First-principles data

[PBEsol+DMFT] Al4Mn3Ni (space group C2/m, No. 12): largest paramagnetic-state d-shell local moment at long times = 2.413 μB, largest unscreened (instantaneous) d-shell local moment = 2.877 μB
[PBEsol] ordered AlAs0.4Sb0.6 (space group R-3m, No. 166), uniaxially strained by +2% along [0001]: average volume per atom = 21.2 A^3/atom
[HSE06] A15 AuV3, uniaxially strained by -2% along [110]: density of states N(E) averaged over approximately E_F ± 0.2 eV = 0.609 states/eV per atom
[EAM (force field)] PdCoFe4 (space group P4/mmm) (remark: doubtful: it relaxed to a cell whose proportions differ from the given one's by over 8%): average volume per atom = 12.0 A^3/atom
[PBEsol+DMFT] Sr4CuO5 (space group I4/m): largest paramagnetic-state d-shell local moment at long times = 0.953 μB, largest unscreened (instantaneous) d-shell local moment = 0.979 μB
[PET-MAD-S 1.6 (machine-learned potential)] wurtzite magnesium selenide: average volume per atom = 26.4 A^3/atom
[r2SCAN+D3(BJ)] LiH4PCO3 (space group P21/c, No. 14), +2.4% axial strain along [010] at fixed cross-section: electron effective mass m* = 0.62 m₀
[MACE-MPA-0 (machine-learned potential)] AlAuSr2 (space group R3m, No. 160): ΔH_f = -0.48 eV/atom